Simulation summary

Q: What does DFT-r2SCAN give for a (100) slab of CsAuSn2 in #227?
A: The specific surface energy is 0.27 J/m^2.

Q: What does DFT-r2SCAN give for a (100) slab of ErCrCoSi2 in #129?
A: The specific surface energy is 1.82 J/m^2.

Task: estimate the DFT-r2SCAN result for a (21-31) slab of ScFeGe in #189.
Answer: specific surface energy 1.65 J/m^2

Q: What does DFT-r2SCAN give for the (210) surface of MgZnTe2 in Pna21?
A: The specific surface energy is 0.30 J/m^2.

Q: What does DFT-r2SCAN give for a (103) slab of Be5SiB2C in #119 (remark: may be polar)?
A: The specific surface energy is 1.40 J/m^2.

Task: estimate the DFT-r2SCAN result for a (100) slab of CaSc2O4 in #227.
Answer: specific surface energy 1.02 J/m^2

Task: estimate the DFT-r2SCAN result for a (100) slab of YCuS2 in #62.
Answer: specific surface energy 0.64 J/m^2

Task: estimate the DFT-r2SCAN result for a (131) slab of Cs6MgSc4TiS12 in #10.
Answer: specific surface energy 0.22 J/m^2

Task: estimate the DFT-r2SCAN result for a (11-26) slab of Ti4CrMnInAl in #160.
Answer: specific surface energy 2.03 J/m^2

Q: What does DFT-r2SCAN give for a (40-1) slab of V8GaC4 in #12?
A: The specific surface energy is 2.63 J/m^2.

Q: What does DFT-r2SCAN give for the (11-21) surface of Ni3Ga2As in P-6m2 (no spin)?
A: The specific surface energy is 1.39 J/m^2.

Q: What does DFT-r2SCAN give for the (111) surface of Fe3ReO8 in C2 (remark: may be polar)?
A: The specific surface energy is 0.69 J/m^2.

Q: What does DFT-r2SCAN give for a (111) slab of TcRu3 in #25?
A: The specific surface energy is 3.19 J/m^2.

Task: estimate the DFT-r2SCAN result for a (11-21) slab of 8H-SiC in #186 (remark: may be polar).
Answer: specific surface energy 3.39 J/m^2
Measurements on SiC (phase not stated) find a mean surface energy of 2.8 J/m² (ceramic).

Q: What does DFT-r2SCAN give for a (131) slab of NbV2S in #63?
A: The specific surface energy is 2.05 J/m^2.

Task: estimate the DFT-r2SCAN result for the (0001) surface of Ba3LaGaIr2O12 in R3m (remark: may be polar).
Answer: specific surface energy 0.53 J/m^2

Task: estimate the DFT-r2SCAN result for the (11-22) surface of YMgCu4 in P63mc.
Answer: specific surface energy 1.44 J/m^2

Task: estimate the DFT-r2SCAN result for the (103) surface of Ga2O3 in Fddd.
Answer: specific surface energy 0.60 J/m^2

Task: estimate the DFT-r2SCAN result for the (001) surface of BaMgO2 in Pnma.
Answer: specific surface energy 0.62 J/m^2

Q: What does DFT-r2SCAN give for a (211) slab of MnCoRhSi in #216?
A: The specific surface energy is 2.34 J/m^2.

Task: estimate the r2SCAN+rVV10 result for the (130) surface of CsNdHgPo3 in Cmcm (remark: perhaps lowered by a distortion).
Answer: specific surface energy 0.32 J/m^2

Task: estimate the DFT-r2SCAN result for a (101) slab of MgRu2O6 in #136.
Answer: specific surface energy 1.34 J/m^2

Task: estimate the DFT-r2SCAN result for the (21-31) surface of NiAs-type RhBi in P63/mmc.
Answer: specific surface energy 0.95 J/m^2

Q: What does DFT-r2SCAN give for a (0001) slab of Cr4InGeC2 in #194?
A: The specific surface energy is 1.38 J/m^2.